Computed values

SnO2 (space group Pbca), neutral Sn vacancy, 48-atom cell by PBE+D3 -> M_tot per cell 4 μB, maximum local spin moment 0.665 μB
ordered Zr0.25Ti0.75O2 (space group #21) by DFT-PBE -> ΔH_mix relative to TiO2 (I41/amd) and ZrO2 (I41/amd) 18.24 meV/atom
NbO2 (space group #12), (100) slab, 12.4 Å film by DFT-PBE -> theoretical energy gap 0.00 eV; vs expt.: bulk NbO2 (I41/a): band gap = 0.88 eV
ZrTi3Re8 (space group P3m1) by revTPSS (remark: doubtful: it includes the strain energy of another functional's geometry) -> enthalpy of formation -0.21 eV atom⁻¹
Fe2CoAu (space group #47) by EAM (force field) -> minimum optical phonon frequency ω_min at the Γ point (imaginary modes negative) 83.94 1/cm
WPtPd (space group Imm2), (100) surface, 6.9 Å film by DFT-PBEsol -> surface energy 2.85 J/m2
Ca2SnPCl3 (space group #123), neutral chlorine vacancy (next to 2 Ca and 2 Sn), 28-atom cell by PBE+D3(BJ) -> density of states N(E) averaged over approximately EF ± 0.4 eV 0.118 states/eV per atom
CuAuSn, thin (001)-oriented layer, about 13 Å thick ({001} on the underlying tetragonal axes), with Pb for the outermost Sn by DFT (r2SCAN) (remark: doubtful) -> density of states N(E) averaged over approximately EF ± 0.2 eV 0.406 states/eV per atom